InGaSSe (space group C2/m), lead-on-gallium substitution (PbGa), substitution level 1/6 by r2SCAN+D3(BJ) => M_tot per cell 1 μB, largest atomic spin magnetic moment 0.189 μB
Ni2GeO4 (space group Fd-3m), gold-on-germanium substitution (AuGe), substitution level 1/4 by r2SCAN+rVV10 (remark: doubtful) => M_tot per cell 13 μB, largest atomic spin magnetic moment 1.566 μB